Calculated properties

Tl2TeCl2Br4 in C2/m, Pb substituting for Tl, 1 in 8; LDA (remark: doubtful: it includes the strain energy of another functional's geometry); substitutional energy 0.93 eV
ZrCu2Ga in Fm-3m, silicon replacing gallium, 1 of 8 replaced; GGA-PBEsol; substitutional energy 0.37 eV
Ru2NiAg in Cmmm, copper replacing silver, 1 of 9 replaced; r²SCAN; substitutional energy -1.04 eV
Zr2N2Te in P-3m1, Ta substituting for Zr, 1 in 12; GGA-PBEsol; substitutional energy 1.71 eV
Nb3S4 in P-3m1, Zr substituting for Nb (site 1 of 2), 1 in 12; rVV10; substitutional energy -1.36 eV
Ti4Co7Ge3Si3 in R3m, copper replacing cobalt (12-fold site), 1 of 14 replaced; LDA (remark: doubtful: it includes the strain energy of another functional's geometry); substitutional energy 1.15 eV
wurtzite ZnSe in P6_3mc, silver replacing zinc, 1 of 18 replaced; r2SCAN+rVV10; substitutional energy 2.24 eV
Ba4GeTeI2 in P2/m, nitrogen replacing germanium, 1 of 4 replaced; r2SCAN+D3(BJ)+SOC (remark: doubtful: it includes the strain energy of another functional's geometry); substitutional energy 0.52 eV